a shorted capacitor of wurtzite Al0.67Sc0.33N (0001) between Al(111) electrodes (8 cation planes thick, ordered alloy with zigzag chains of the rarer cation, fcc Al strained to fit the film, abrupt single-domain model, with 1/3 H added for each outermost cation at its top interface, polarized toward the top interface, at the interface that the polarization points toward) was studied in r2SCAN+rVV10 (remark: not checked against measurements; an electrode reconstructed), where its maximum height of the film's N atoms above its outermost cation plane equals -0.51 Å.